Simulation summary

| Crystal | System | Method | Remark | Result |
|---|---|---|---|---|
| clean (100)-oriented TiN surface | reaction Mo(CO)6 → Mo(CO)5* + CO* at a full inhibitor layer of butanethiol (bound by BuSH → C4H9S* + ½ H2; 5.6 per nm²), less one molecule per cell,, 1.78 nm² periodic slab, gas held at 10 Pa | transition-state theory on optB88-vdW//r2SCAN+rVV10 | not checked against measurements; a structure isn't fully relaxed; from a constrained structure, not a true saddle; other bonds change too; the product can fall back, so it assumes a further step that takes 1 s; the reference layer relaxed to a lower form; with estimated vibrations | log10(r_net / s⁻¹) per site at 150 °C, competing reactions neglected -28.0; log10(r_net / s⁻¹) per site at 250 °C, competing reactions neglected -25.2; log10(r_net / s⁻¹) per site at 350 °C, competing reactions neglected -23.7 |
| α-cristobalite SiO2(101) surface with 4.9 OCH3 groups per nm² | reaction RuO4 → RuO4* (with its Ru=O added across a bond of the surface's Si, which opens), slab cell with a surface area of 1.63 nm² | HSE06-D3(BJ)//r2SCAN+rVV10 | not checked against measurements; the product is barely a minimum | adsorbed-product state energy with respect to the isolated reactants 1.67 eV |
| (0001)-oriented β-Si3N4 surface exposing 6.0 Si-H sites/nm² and 6.0 NH sites/nm² | tetrakis(dimethylamido)hafnium adsorbed, 1.50 nm² periodic slab, gas held at 10 Pa | transition-state theory on HSE06-D3(BJ)//r2SCAN+rVV10 | not checked against measurements | lg θeq for molecular adsorption at 250 °C, with no reactions considered -8.3 |
| distorted cubic TaN(100), bare | reaction BuSH → SBu* + H* (by S-H scission, with the H going to the surface's N; BuSH = butanethiol), 1.54 nm² periodic slab, gas held at 10 Pa | transition-state theory on rev-vdW-DF2//r2SCAN+rVV10 | this method missed its lab check on sticking probabilities; a structure isn't fully relaxed; its electronic state is in doubt; the ideal slab's distortion is peculiar to this cell; the product can fall back, so it assumes a further step that takes 1 s; with estimated vibrations | log10(r_net / s⁻¹) per site at 150 °C, competing reactions neglected -0.6; log10(r_net / s⁻¹) per site at 250 °C, competing reactions neglected -3.0; log10(r_net / s⁻¹) per site at 350 °C, competing reactions neglected -4.8; log10(r_net / s⁻¹) per site at 450 °C, competing reactions neglected -6.1 |
| pristine W(110) | reaction [C5H14NSi]* + AlEt3 → Et* + [C5H14NSi]AlEt2* (AlEt3 = triethylaluminium) at a full inhibitor layer of (dimethylamino)trimethylsilane (bound by SiMe3(NMe2) → SiC5H14N* + ½ H2; 2.0 per nm²), 1.48 nm² periodic slab, gas held at 10 Pa | transition-state theory on r2SCAN+rVV10 | not checked against measurements; the product can fall back, so it assumes a further step that takes 1 s; with estimated vibrations | log10(r_net / s⁻¹) per site at 150 °C, competing reactions neglected -19.0 |
| bare NiSi(010) slab cut from the Pnma cell with b as its shortest edge | reaction Ru(EtCp)2 → Ru(EtCp)* + EtCp* (Ru(EtCp)2 = bis(ethylcyclopentadienyl)ruthenium) at a full inhibitor layer of aniline (bound by aniline → C6H6N* + H*; 2.7 per nm²), less one molecule per cell,, slab cell with a surface area of 1.13 nm² | optB88-vdW//r2SCAN+rVV10 | not checked against measurements; crowded by its periodic images; from a constrained structure, not a true saddle; the slab has a lower form | activation energy Ea referenced to the adsorbed state 1.49 eV |
| amorphous HfO2 with 6.7 OH per 100 Å² of surface | reaction O-H* + HfCp(NMe2)3 → O-Hf(C5H5)(NMe2)2* + HNMe2 (HfCp(NMe2)3 = (cyclopentadienyl)tris(dimethylamido)hafnium) at a full inhibitor layer of octylphosphonic acid (bound by OctPO3H2 + OH* → PC8H17O3* + H* + H2O; 5.0 per nm²), less one molecule per cell,, 1.19 nm² periodic slab, gas held at 10 Pa | transition-state theory on HSE06-D3(BJ)//r2SCAN+rVV10 | not checked against measurements; from a constrained structure, not a true saddle; one patch of a glass that a learned potential made; the final products' energy is unknown; the reference layer relaxed to a lower form; with estimated vibrations | log10(r_net / s⁻¹) per site at 150 °C, competing reactions neglected -90.8; log10(r_net / s⁻¹) per site at 250 °C, competing reactions neglected -74.8; log10(r_net / s⁻¹) per site at 350 °C, competing reactions neglected -63.9 |
| pristine Co(0001) | H2O adsorbed on a full inhibitor layer of acetylacetone (enol) (bound by Hacac → C5H7O2* + ½ H2; 2.7 per nm²), 1.47 nm² periodic slab, gas held at 10 Pa | transition-state theory on optB88-vdW//r2SCAN+rVV10 | r2SCAN+rVV10 missed its lab check on layers' densities and losses | lg θeq for molecular adsorption at 250 °C, with no reactions considered -7.3 |
| bare Cu(100) | tetrakis(dimethylamido)hafnium adsorbed on a full inhibitor layer of butanethiol (bound by BuSH → C4H9S* + ½ H2; 5.9 per nm²), less one molecule per cell,, 1.01 nm² cell | rev-vdW-DF2//r2SCAN+rVV10 | not checked against measurements; the reference layer relaxed to a lower form | adsorption energy for molecular (undissociated) adsorption, negative if favourable -0.61 eV |
| rutile SnO2(110), hydroxylated (terminal OH: 4.7 nm⁻², bridging OH: 4.7 nm⁻²) | reaction O-H* + Ru(tmm)(CO)3 → O-Ru(CO)3(tmm·H)* (Ru(tmm)(CO)3 = tricarbonyl(trimethylenemethane)ruthenium), 1.29 nm² periodic slab, gas held at 10 Pa | transition-state theory on rev-vdW-DF2//r2SCAN+rVV10 | this method missed its lab check on sticking probabilities; a lower path may exist; other bonds change too; sensitive to the slab's thickness | activation energy for reaction out of the adsorbed state from the Arrhenius equation at 250 °C 1.07 eV; log10 of the forward rate constant from the adsorbed state (s⁻¹) at 250 °C 1.9; log10 of the back-reaction rate constant in s⁻¹ at 250 °C 5.9; lg(rf / s⁻¹) per site, reverse reaction excluded, T = 250 °C -7.7 |
| Si(110):H with one Si–H bond per top-layer atom | reaction Si-H* + MoOCl4 → Si-MoOCl3* + HCl, slab cell with a surface area of 1.25 nm² | HSE06-D3(BJ)//r2SCAN+rVV10 | r2SCAN+rVV10 missed its lab check on barriers; a lower path may exist; a spin crossing wasn't calculated; an electron probably moves on adsorption; its electronic state is in doubt | activation energy Ea referenced to the adsorbed state 0.87 eV |
| clean (110)-oriented NiAl surface | reaction [C4H9S]* + MoO2Cl2 → Cl* + [C4H9S]MoO2Cl at a full inhibitor layer of butanethiol (bound by BuSH → C4H9S* + ½ H2; 6.5 per nm²), slab cell with a surface area of 0.92 nm² | rev-vdW-DF2//r2SCAN+rVV10 | not checked against measurements; a lower path may exist; an inhibitor lifts off the surface, over an unknown barrier; from a constrained structure, not a true saddle; includes a rearrangement of the surface; the top may be a constrained point on the way into the layer | apparent activation energy relative to the separated reactants 0.93 eV |
| pristine Ru(0001) | reaction [C2H3O2]* + HfI4 → I* + [C2H3O2]HfI3* at a full inhibitor layer of acetic acid (bound by AcOH → C2H3O2* + ½ H2; 7.6 per nm²), 1.57 nm² periodic slab, gas held at 10 Pa | transition-state theory on r2SCAN+rVV10 | not checked against measurements; with estimated vibrations | log10 of the attempt frequency for reaction from the adsorbed state in s⁻¹ at 250 °C 12.4 |
| disordered RuO2 on Ru(0001) with an OH density of 3.8 nm⁻² (ruthenium native-oxide model) | tricarbonyl(trimethylenemethane)ruthenium adsorbed on a full inhibitor layer of pyridine (bound by pyridine → pyridine*; 1.9 per nm²), slab cell with a surface area of 1.57 nm² | transition-state theory on optB88-vdW//r2SCAN+rVV10 | not checked against measurements; its electronic state is in doubt; one patch of a glass that a learned potential made; the reference layer relaxed to a lower form; with estimated vibrations | Arrhenius Ea for molecular desorption at 250 °C 1.09 eV; 150 °C rate constant for desorption as the intact molecule, as log10(k/s⁻¹) 4.6; 250 °C rate constant for desorption as the intact molecule, as log10(k/s⁻¹) 7.1; 350 °C rate constant for desorption as the intact molecule, as log10(k/s⁻¹) 8.7 |
| hydroxylated m-ZrO2(-111) with 4.5 × 10¹⁴ bridging OH/cm² | (1,3-cyclohexadiene)(p-cymene)ruthenium adsorbed, slab cell with a surface area of 1.33 nm² | transition-state theory on r2SCAN+rVV10 | not checked against measurements | Arrhenius Ea for molecular desorption at 250 °C 1.08 eV; log10 of the attempt frequency for molecular desorption in s⁻¹ at 250 °C 18.8; 150 °C rate constant for desorption as the intact molecule, as log10(k/s⁻¹) 5.9; 250 °C rate constant for desorption as the intact molecule, as log10(k/s⁻¹) 8.4; 350 °C rate constant for desorption as the intact molecule, as log10(k/s⁻¹) 10.0; 450 °C rate constant for desorption as the intact molecule, as log10(k/s⁻¹) 11.2 |
| TiN(111), with a full layer of O in the places of the next N, and H on one O in three versus amorphous SiO2 with 4.1 OH per nm² | initial uptake of dicarbonyl(cyclopentadienyl)cobalt with no inhibitor, precursor at 10 Pa | transition-state theory on r2SCAN+rVV10 (no better than guessing on published processes) | this method missed its lab check on sticking probabilities; first steps on ideal surfaces, not a film's selectivity; one patch of a glass that a learned potential made; the slab has a lower form; this approach missed its lab check on selectivity; uptake on SiO2 may be too low; uptake on oxidised TiN is rough | orders of magnitude in uptake-rate ratio, oxidized TiN over SiO2, at 150 °C 11.8; orders of magnitude in uptake-rate ratio, oxidized TiN over SiO2, at 250 °C 10.2; orders of magnitude in uptake-rate ratio, oxidized TiN over SiO2, at 350 °C 8.8 |
| GaN(0001) with 75% of the surface Ga atoms bearing OH and 25% bearing H2O | reaction MoF6 → MoF5* + F*, 1.05 nm² periodic slab, gas held at 10 Pa | transition-state theory on optB88-vdW//r2SCAN+rVV10 | r2SCAN+rVV10 missed its lab check on sticking probabilities; includes a surface proton's move; other bonds change too; the polar slab has an unscreened field; the product can fall back, so it assumes a further step that takes 1 s; the saddle may be that of another motion; the slab has a lower form; with estimated vibrations | log10(r_net / s⁻¹) per site at 150 °C, competing reactions neglected -1.2; log10(r_net / s⁻¹) per site at 250 °C, competing reactions neglected 0.7; log10(r_net / s⁻¹) per site at 350 °C, competing reactions neglected -0.4; log10(r_net / s⁻¹) per site at 450 °C, competing reactions neglected -2.3 |
| wurtzite CoO(0001) with 5.7 bridging OH per nm² (a model of cobalt's native oxide), carrying the product of Ru(dmbd)(CO)3 → Ru(dmbd)(CO)2* + CO | reaction Ru(dmbd)(CO)2* + H2 → RuH(CO)2(dmbd·H)*, slab cell with a surface area of 1.40 nm² | HSE06-D3(BJ)//r2SCAN+rVV10 | not checked against measurements | activation energy Ea referenced to the adsorbed state 1.32 eV; apparent activation energy relative to the separated reactants 1.19 eV; ΔE_rxn (separated reactants → adsorbed products, surface annealed) -0.30 eV |
| bare Mo(110) | reaction Mo(cht)(CO)3 → Mo(cht)(CO)2* + CO* (Mo(cht)(CO)3 = tricarbonyl(cycloheptatriene)molybdenum) at a full inhibitor layer of acetic acid (bound by AcOH → C2H3O* + O* + ½ H2; 3.9 per nm²), 1.54 nm² cell, gas at 10 Pa | transition-state theory on optB88-vdW//r2SCAN+rVV10 | not checked against measurements; a spectator ligand has slipped on or left its metal; a structure isn't fully relaxed; from a constrained structure, not a true saddle; the product can fall back, so it assumes a further step that takes 1 s; the top may be a constrained point on the way into the layer; with estimated vibrations | log10(r_net / s⁻¹) per site at 150 °C, competing reactions neglected -8.5; log10(r_net / s⁻¹) per site at 250 °C, competing reactions neglected -10.0; log10(r_net / s⁻¹) per site at 350 °C, competing reactions neglected -11.1 |
| amorphous WO3 with 4.1 × 10¹⁴ OH/cm² (model of W native oxide) | reaction C5H13O3Si* + H2O → C5H14O3Si + OH* at a full inhibitor layer of trimethoxy(propyl)silane (bound by Si(nPr)(OMe)3 + H* → SiC5H13O2* + CH4O; 2.0 per nm²), slab cell with a surface area of 1.46 nm² | optB88-vdW//r2SCAN+rVV10 | r2SCAN+rVV10 missed its lab check on layers' densities and losses; a higher saddle may lie on the way; one patch of a glass that a learned potential made | activation energy Ea referenced to the adsorbed state 1.40 eV; apparent activation energy relative to the separated reactants 1.05 eV |
| amorphous Al2O3 with 7.2 OH per nm² | MoO2Cl2 adsorbed on a full inhibitor layer of (dimethylamino)dimethyl(octyl)silane (bound by SiMe2(nOct)(NMe2) + H* → SiC10H23* + C2H7N; 2.7 per nm²), less one molecule per cell,, 1.11 nm² cell | HSE06-D3(BJ)//r2SCAN+rVV10 | not checked against measurements; it binds more strongly between the inhibitors; one patch of a glass that a learned potential made; the slab has a lower form | adsorption energy for molecular (undissociated) adsorption, negative if favourable -0.64 eV |
| amorphous MoO3 with 4.1 OH per nm² (a model of molybdenum's native oxide) | reaction Ru(PhEt)(Et-chd) → Ru(PhEt)* + Et-chd (Ru(PhEt)(Et-chd) = (1-ethyl-1,4-cyclohexadiene)(ethylbenzene)ruthenium), 1.46 nm² cell | r2SCAN+rVV10 | not checked against measurements; one patch of a glass that a learned potential made | overall reaction energy, separated reactants to separated products -1.18 eV |
| Si0.5Ge0.5(100) whose mixed Si-Ge dimers bear OH on Si and H on Ge, on alternating sides of the row | tetrakis(dimethylamido)hafnium adsorbed on a full inhibitor layer of (dimethylamino)trimethylsilane (bound by SiMe3(NMe2) + H* → SiC3H9* + C2H7N; 3.3 per nm²), 1.22 nm² periodic slab, gas held at 10 Pa | transition-state theory on rev-vdW-DF2//r2SCAN+rVV10 | not checked against measurements; one random arrangement of the alloy; with estimated vibrations | lg θeq for molecular adsorption at 250 °C, with no reactions considered -11.2 |
| 4H-SiC(0001), with one OH on each top Si atom | reaction O-H* + HfCp(NMe2)3 → O-Hf(NMe2)3* + CpH (HfCp(NMe2)3 = (cyclopentadienyl)tris(dimethylamido)hafnium), 0.98 nm² cell | HSE06-D3(BJ)//r2SCAN+rVV10 | not checked against measurements; on the hexagonally stacked one of this polytype's two terraces; other bonds change too | overall reaction energy, separated reactants to separated products -1.17 eV |
| pristine Rh(111) | tricarbonyl(trimethylenemethane)ruthenium adsorbed, 0.99 nm² periodic slab, gas held at 10 Pa | transition-state theory on r2SCAN+rVV10 | r2SCAN+rVV10's magnetism here may be an artefact | lg θeq for molecular adsorption at 250 °C, with no reactions considered 0.0 |